{"compound": "F-43m CdTe host with bromine incorporated at 6.25% of the tellurium lattice positions (9.0×10²⁰ cm⁻³)", "system": "periodic array of neutral dopants, at the undoped r2SCAN+rVV10 lattice, no spin-orbit coupling", "method": "HSE06 on r2SCAN geometries", "remark": "this method missed its lab check; the sampled k-points may miss some valleys", "m*_opt (electrons) [m_0]": 0.365, "unscreened plasma energy ħω_p [eV]": 1.85}